{"formula": "Cu(111) with Ga in a quarter of its top layer", "xc": "r2SCAN+rVV10", "remark": "the added element's arrangement is assumed", "work function Φ [eV]": 4.85}
{"formula": "amorphous indium gallium zinc oxide with an atomic ratio of In:Ga:Zn = 1:2:1", "case": "O atom (bonded to 2 In, 1 Ga and 1 Zn; 3.13 Å from the defect) at an O vacancy (charge +2; the missing O was bonded to 1 In and 2 Ga; nearest metals In at 1.8 Å, Ga at 2.1 Å, Ga at 2.9 Å, Zn at 3.2 Å and Ga at 3.3 Å)", "xc": "r²SCAN", "remark": "such values missed their lab check; a learned potential made the glass", "¹⁷O NMR quadrupolar coupling parameter C_Q [MHz]": 2.23, "quadrupolar asymmetry parameter η_Q": 0.52}
{"formula": "2H-molybdenum disulfide", "case": "Cl_S–H_i pair, 2H polytype, at the measured lattice, charge 0, Cs symmetry, atom: the defect's H, with 1 Mo and 1 Cl as neighbours", "xc": "r²SCAN", "highest single-atom vibrational wavenumber with all other atoms frozen [cm-1]": 2124, "single-atom vibrational frequency along the axis of intermediate stiffness with all other atoms frozen [cm-1]": 721, "ν̃_E (softest axis, all other atoms fixed) [cm-1]": 613}
{"formula": "amorphous indium gallium zinc oxide with an atomic ratio of In:Ga:Zn = 4:1:1", "case": "O atom (of a hydroxyl; neighbours In at 2.12 Å (which has 6 O), In at 2.12 Å (5 O), In at 2.38 Å (6 O); H at 0.978 Å; 0.98 Å from the defect) at interstitial H (charge +1; as a hydroxyl; nearest metals In at 2.3 Å, In at 2.6 Å, Zn at 2.6 Å, In at 2.6 Å and In at 2.8 Å)", "xc": "LAK with a full core hole on r2SCAN geometries", "remark": "such values missed their lab check; a learned potential made the glass", "change in oxygen K-edge X-ray absorption onset energy from that of the same atom without the defect [eV]": 2.43, "O K-edge XAS centroid shift vs. the same atom in the defect-free structure [eV]": 1.13}
{"formula": "adsorbed layer of atomic iodine on MoSi2(110) (tetragonal phase, Mo/Si-terminated)", "case": "surface cell area 1.25 nm²", "xc": "RPBE//rev-vdW-DF2", "remark": "not checked against measurements", "average formation energy per adsorbate at a coverage of 5.6 nm⁻², relative to gas-phase I2 [eV]": -1.24, "average formation energy per adsorbate at a coverage of 6.4 nm⁻², relative to gas-phase I2 [eV]": -1.00, "average formation energy per adsorbate at a coverage of 7.2 nm⁻², relative to gas-phase I2 [eV]": -0.85}
{"formula": "an adlayer of N(CH3)3 on Al/Rh-terminated RhAl(110)", "case": "1.01 nm² cell", "xc": "RPBE//rev-vdW-DF2", "remark": "not checked against measurements", "mean adsorption energy per adsorbate at 1.0 per nm² (negative values mean binding) [eV]": -0.12, "mean adsorption energy per adsorbate at 2.0 per nm² (negative values mean binding) [eV]": 0.02, "mean adsorption energy per adsorbate at 3.0 per nm² (negative values mean binding) [eV]": 0.34}
{"formula": "RuAl(110) (clean surface)", "case": "surface Ru atom (bonded to 6 Al and 4 Ru, and to O of the adsorbate; level with the adsorbate-free surface's top heavy atom) beside intact adsorbed CF3COOH, adsorbate coverage of 1.00 per nm²", "xc": "PBEsol ΔSCF on r2SCAN+rVV10 geometries", "remark": "its lab check passed, but had no case like this", "Ru 3d5/2 binding energy shift relative to the substrate peak [eV]": 0.00}
{"formula": "zinc-doped wurtzite BeO (50% of cation sites)", "case": "unstressed, disorder represented by a single Be24Zn24O48 quasirandom cell", "xc": "GGA-PBEsol", "remark": "not checked against measurements", "longitudinal bulk acoustic wave velocity along the c axis, open circuit [km/s]": 7.91}
{"formula": "gaseous SbH2(tBu)", "case": "name: (tert-butyl)dihydridoantimony", "xc": "binary-encounter-Bethe (BEB) theory on Hartree-Fock orbitals with an ωB97M-V threshold", "remark": "not checked against measurements", "maximum total EI cross section [Å²]": 16.0, "electron ionization (EI) cross-section peak energy [eV]": 67}
{"formula": "clean vicinal Si(001)-2×1 with rebonded SB steps", "case": "reaction SiHCl3(g) → SiCl3* + H* (dissociative adsorption) at the two atoms of the upper terrace's last dimer (bare Si and bare Si), 4.73 nm² surface cell", "xc": "RPBE//r2SCAN+rVV10", "remark": "r2SCAN+rVV10 missed its lab check on barriers; the steps were kept buckled, though a level form with spins is lower in some methods", "forward reaction barrier from the adsorbed state [eV]": 0.37, "transition-state energy relative to the separated reactants [eV]": 0.55, "reverse activation energy [eV]": 2.12, "overall energy barrier (largest rise from any state to a later one) [eV]": 0.55}
{"formula": "InGaZnO4 quenched into the amorphous state at 270 K ps⁻¹", "case": "O atom (bonded to 1 In and 2 Ga at 1.84 to 2.06 Å), undefected host, quenched structure no. 2", "xc": "LAK on r2SCAN geometries", "remark": "such values missed their lab check; a learned potential made the glass", "¹⁷O NMR quadrupolar coupling parameter C_Q [MHz]": 5.25}
{"formula": "TiSi2(131) surface step SiFI(ad) → SiF(ad) + I(ad) (Strukturbericht C54, Si/Ti-terminated, cell edges a < b < c)", "xc": "rev-vdW-DF2", "remark": "not checked against measurements", "energy of reaction with all species adsorbed separately [eV]": -0.24}
{"formula": "zinc-blende GeSi", "sg": "F-43m", "case": "Zn on Ge's site, ordered model, charge -2", "xc": "r²SCAN", "shortest Zn–Si distance around Zn (×4) [Å]": 2.33, "radial force constant k_r between Zn and each of its 4 nearest Si neighbours [eV/Å²]": 6.4}
{"formula": "Mo(CO)6 on the (0001) face of low-quartz SiO2 bearing 9.7 geminal silanol groups per nm²", "case": "coverage 0.70 × 10¹⁴ cm⁻², molecular state", "xc": "rev-vdW-DF2//r2SCAN+rVV10", "remark": "the same calculation in r2SCAN+rVV10 missed its lab check", "adsorption energy E_ads (negative = exothermic) [eV]": -0.44}
{"formula": "N_O defect in a-In-Ga-Zn-O with a cation ratio of In:Ga:Zn = 4:2:3", "case": "O site with d(O–Zn) = 2.08 Å and d(O–In) = 2.11, 2.18, 2.21 Å in the defect-free cell", "xc": "HISS", "remark": "a learned potential made the glass; not checked against measurements, and a related check on crystals missed; one site in one model", "V_O filling energy per ½N2 (charge 0 vacant, -1 occupied, ε_F at the CBM, negative if energy is released) [eV]": 0.03, "V_O filling energy per ½N2 (charge +2 vacant, -1 occupied, ε_F at the CBM, negative if energy is released) [eV]": -0.33}
{"formula": "Ni(cyclo[CCHCHCHCH])(NO) adsorbed on Ni-terminated δ-Ni2Si(100) (axes b < a < c)", "xc": "rev-vdW-DF2", "remark": "this method missed its lab check", "formation energy E_f with respect to solid nickel and gaseous CH4, NH3, H2O and H2 [eV]": 7.36}
{"formula": "gaseous ZnMeI", "case": "name: iodo(methyl)zinc", "xc": "PBE0-D3(BJ)//ωB97X-D3(BJ)", "remark": "not checked against measurements; probably a little low, as the bonds to iodine come out too short", "VDE (anion) [eV]": 1.41}
{"formula": "HCl adsorbed on bare tetragonal SrTiO3(001), SrO-ended", "case": "coverage 0.83 per nm², intact", "xc": "r2SCAN+rVV10", "remark": "the real surface's reconstruction is left out; at best metastable, as a reacted form is lower in r2SCAN+rVV10", "surface distortion energy [eV]": 0.01, "adsorbate distortion energy [eV]": 0.00, "interaction energy between the deformed adsorbate and the deformed surface [eV]": -0.32, "nonlocal correlation contribution to the adsorption energy (dispersion) [eV]": -0.11, "ΔZPE_ads [eV]": 0.05, "harmonic wavenumber of the highest-frequency adsorbate mode [cm-1]": 2834}
{"formula": "tetragonal PbTiO3(001) thin film (space group P4mm) with palladium (001) top and bottom electrodes shorted together", "case": "16 cation planes thick, ending in TiO2 below and PbO above, fcc Pd strained to fit the film, abrupt single-domain model, polarized away from the top interface, planes counted from the interface that the polarization points away from", "xc": "r2SCAN+rVV10", "remark": "not checked against measurements", "PDOS of cation plane 13 at the Fermi level [per eV per cation]": 0.00075, "PDOS of cation plane 14 at the Fermi level [per eV per cation]": 0.024, "PDOS of cation plane 15 at the Fermi level [per eV per cation]": 0.022, "PDOS of cation plane 16 at the Fermi level [per eV per cation]": 0.12}
{"formula": "amorphous indium gallium zinc oxide with an atomic ratio of In:Ga:Zn = 1:1:4", "case": "Zn atom (bonded to 4 O; 3.60 Å from the defect) at an O vacancy (charge 0; the missing O was bonded to 2 Ga and 1 Zn; nearest metals Ga at 1.4 Å, Ga at 1.6 Å, Zn at 1.7 Å, Ga at 3.1 Å and Ga at 3.5 Å)", "xc": "HSE06 on r2SCAN geometries", "remark": "such values missed their lab check; a learned potential made the glass", "⁶⁷Zn C_Q [MHz]": -14.1}
{"formula": "aqueous cleavage of the Si-O bond of Si(OH)2(O⁻)-OSiH3 (a cluster model of SiO2 in an alkali) by F⁻", "case": "3 additional explicit water molecules, 1 M etchant, associative mechanism", "xc": "ωB97M-V/C-PCM//B3LYP-D4", "remark": "this method missed its lab check; continuum solvation is poor at so high a charge", "Δ‡G at 25 °C (greatest increase from the reactants or any preceding local minimum) [kJ mol⁻¹]": 49.5, "base-10 logarithm of the per-bond Eyring rate in s⁻¹ at 25 °C and an etchant concentration of 1 mol L⁻¹": 4.1}
{"formula": "zincite (zinc oxide)", "case": "Vac_Zn, N↑ − N↓ equivalent to 1 μB at q = -1 and 0 μB at q = -2", "xc": "HISS", "remark": "this method missed its lab check", "trap level E_t − E_v (1-/2-) [eV]": 1.62, "trap depth E_c − E_t (1-/2-) [eV]": 1.84}
{"formula": "gas-phase conversion of SiF4 to SiF3OCHO via protonolysis by HCOOH with release of HF", "xc": "transition-state theory with Eckart tunneling on CCSD(T)//ωB97X-D3(BJ)", "remark": "the same calculation in ωB97M-V missed its lab check on rates", "log10 k at 100 °C (high-pressure limit, k in cm³ molecule⁻¹ s⁻¹)": -22.9, "log10 k at 200 °C (high-pressure limit, k in cm³ molecule⁻¹ s⁻¹)": -21.1, "log10 k at 300 °C (high-pressure limit, k in cm³ molecule⁻¹ s⁻¹)": -19.9, "log10 k at 400 °C (high-pressure limit, k in cm³ molecule⁻¹ s⁻¹)": -19.0}
{"formula": "amorphous indium gallium zinc oxide with an atomic ratio of In:Ga:Zn = 3:1:2", "case": "O atom (bonded to 2 In and 2 Zn; 3.07 Å from the defect) at an O vacancy holding one H (charge -1; as H on metal; the missing O was bonded to 2 In, 1 Ga and 1 Zn; nearest metals Zn at 1.9 Å, Ga at 2.0 Å, In at 2.1 Å, In at 2.4 Å and Ga at 3.4 Å)", "xc": "LAK on r2SCAN geometries", "remark": "such values missed their lab check; a learned potential made the glass; it may ionize in a larger cell; metals trap two of the electrons, and in HSE06 such forms are almost never as stable as charge +1", "¹⁷O NMR quadrupolar coupling parameter C_Q [MHz]": -2.77}